Computed values

r²SCAN+rVV10 on rescaled rev-vdW-DF2 geometries run on H-substituted ZrSi₂(021) (Si-terminated, one Si → H, site depth 5.6 Å), axes c < a < b, H sits at the side of the vacancy, whose formation is included (remark: the same calculation in rev-vdW-DF2 missed its lab check on pure metals) finished: substitution energy E_sub, H on Si site, μ_H = ½ μ(H₂, gas), μ_Si = μ(bulk Si) = 1.52 eV
RPBE on rescaled rev-vdW-DF2 geometries run on Ge in place of one Ti atom 1.0 Å below the Si-terminated C49-TiSi2(021) surface, axes a < c < b, Ge relaxes off the site (remark: the same calculation in rev-vdW-DF2 missed its lab check on pure metals; the real surface would probably be partly covered by its own adatoms; metastable, as the impurity lies lower away from the site) finished: Ge-for-Ti substitution energy vs. solid germanium and titanium = 2.50 eV